Computed values

SG4 predicts that the (110) surface of IrRh2Ni2Al5 [P4/mmm] (6.2 Å film) has a density of states within about 0.2 eV of the Fermi level of 0.474 states/eV per atom.

optB88-vdW gives the (100) surface of SrMg4Ga2 [Cmmm] (9.0 Å film) (remark: doubtful) a density of states within about 0.2 eV of the Fermi level of 0.464 states/eV per atom.

LDA gives a (100) thin film of BaInPdSn2 (approximately 10 Å thick, indexed in the ordered unit cell, with Ga on the outermost In sites) a density of states within about 0.2 eV of the Fermi level of 0.575 states/eV per atom.

v2-sregTM gives Mo3Sb2V3 [R32, #155] a density of states within about 0.2 eV of the Fermi level of 0.657 states/eV per atom.

GGA-PBEsol gives the CoNi2Ru (10-10) surface [R-3m, #166] (film thickness 4.4 Å) a density of states within about 0.2 eV of the Fermi level of 1.800 states/eV per atom, a spin polarisation near the Fermi level of -32.02 % and a largest spin moment on one atom of 1.884 μB.

AM05 gives the PTe2Y3 (10-10) surface [P-3m1, #164] (film thickness 7.1 Å) a density of states within about 0.2 eV of the Fermi level of 0.838 states/eV per atom.

r2SCAN+SOC predicts that the ordered Mg2.5Zn0.5Ga2 (110) surface [P4/mmm, #123] (film thickness 7.0 Å) (remark: doubtful) has a density of states within about 0.2 eV of the Fermi level of 0.348 states/eV per atom.

GGA-PBEsol gives Mg2Pd3Zn4 [C2/m] a density of states within about 0.2 eV of the Fermi level of 0.298 states/eV per atom.

r2SCAN+D3(BJ) predicts that Zr3GeO [Cmcm] has a density of states within about 0.2 eV of the Fermi level of 0.350 states/eV per atom.

LDA gives GeZr2 [I4/mcm, #140] a density of states within about 0.2 eV of the Fermi level of 0.537 states/eV per atom.

OFR2 gives the Au3NiPd2Sn6 (100) surface [C2/m, #12] (film thickness 10.8 Å) a density of states within about 0.2 eV of the Fermi level of 0.513 states/eV per atom.

LDA gives the CoGe2 (101) surface [I4/mcm, #140] (film thickness 5.6 Å) a density of states within about 0.2 eV of the Fermi level of 0.584 states/eV per atom.

GGA-PBEsol predicts that Sc4PS4 [I4/m] has a density of states within about 0.2 eV of the Fermi level of 0.258 states/eV per atom, a shear modulus (Hill average) of 54.94 GPa, a Young's modulus (Hill average) of 134.6 GPa, an elastic constant C11 of 172.9 GPa, an elastic constant C12 of 27.67 GPa and an elastic constant C13 of 32.02 GPa.

GGA-PBEsol predicts that MnPd2Ga [I4/mmm] has a density of states within about 0.2 eV of the Fermi level of 0.329 states/eV per atom, a mean Fermi velocity of 5.594 10⁵ m/s, a spin polarisation near the Fermi level of -10.27 %, a shear modulus (Hill average) of 59.99 GPa, a Young's modulus (Hill average) of 161.0 GPa and an elastic constant C11 of 210.7 GPa.

LDA predicts that the AlFe2 (001) surface [I4_1/amd, #141] (film thickness 16.7 Å) has a density of states within about 0.2 eV of the Fermi level of 0.855 states/eV per atom, a spin polarisation near the Fermi level of -48.42 % and a largest spin moment on one atom of 2.280 μB.

LDA gives the (110) surface of Pd3Te2 [Cmcm] (7.4 Å film) a density of states within about 0.2 eV of the Fermi level of 0.411 states/eV per atom.